When Hf3Ti2Sb3 [P63/mcm] is calculated with r2SCAN+SOC, the density of states within about 0.4 eV of the Fermi level is 0.754 states/eV per atom.
We ran rVV10 on an I dopant on a Te site (ITe) (site 2 of 3) in Pt₄S₂Se₃Te₃ [Pm, no. 6] (8.33% I doping) and found that its density of states within about 0.4 eV of the Fermi level is 0.349 states/eV per atom.
When the (110) surface of Rb3CrH6 [Fm-3m] (9.3 Å film) is calculated with r2SCAN+rVV10, the net moment is 0.30 μB/atom.
We ran DFT-PBEsol on Sn substituting for Bi in Ba2LuBiO6 [R-3] (1 in 4) and found that its net spin moment of the cell is 0.966 μB and its largest spin moment on one atom is 0.076 μB.
When a neutral missing Ge atom (VGe) in Zr₃Ge₂ [P4/mbm, no. 127] (30-atom host supercell, Zr-rich regime) is calculated with MACE-MPA-0 (machine-learned potential), the defect formation energy is 1.09 eV.
We ran r2SCAN+D3(BJ)-ATM on a Bi dopant on a Ti site (BiTi) in CdI2-type TiTe₂ (1 in every 9 substituted) and found that its substitution energy is 2.83 eV.
We ran optB88-vdW on the (100) surface of HfZrAs2S2 [Imm2] (7.1 Å film) and found that its work function is 4.43 eV.
We ran PBEsol+U on a N dopant on an O site (NO) (next to 2 H) in H₂FePO₅ [C2/c, no. 15] (10% N doping) (remark: not the ground state) and found that its net spin moment of the cell is 9 μB and its largest spin moment on one atom is 4.204 μB.
We ran DFT (r2SCAN) on a Ta dopant on a Cu site (TaCu) (site 2 of 2) in kesterite Cu₂ZnGeTe₄ (1 in every 8 substituted) and found that its substitution energy is 2.03 eV.
We ran rVV10 on a neutral S interstitial (Sᵢ) in Hf₃NbS₈ [P3̄m1, no. 164] (simulation box of 36 atoms) and found that its density of states within about 0.4 eV of the Fermi level is 0.232 states/eV per atom.
We ran HISS on RbKNaSb(101̄0) surface [P3̄m1, no. 164] (4.9 Å slab) and found that its calculated smallest direct gap is 0.794 eV.
When a two-dimensional crystal of ZrTeHI [R3m, no. 160] (2-layer) is calculated with r2SCAN+D3(BJ), the mean electron mass is 1.17 m_e.